With DFT-r2SCAN, we obtain for Mn₂CuAl (Fm3̄m, #225) an E_form of -0.14 eV per atom.

With DFT-r2SCAN, we obtain for Rb₂AgO₂ (C2/m, #12) (no spin) a ρ_calc of 4.97 g cm⁻³ and a cohesive energy (E_coh) of 2.90 eV per atom.

With r2SCAN+U, we obtain for KV₃O₅ (P2₁, #4) a largest site-resolved magnetic moment of 1.50 Bohr magnetons, a net magnetization of 0.00 T and an energy by which FM order is favored over the best competing order of -12 meV per magnetic atom.

Calculations on Ta₄CPS (R3̄m, #166) with r2SCAN+rVV10 yield a mean atomic volume of 15.6 Å³/atom.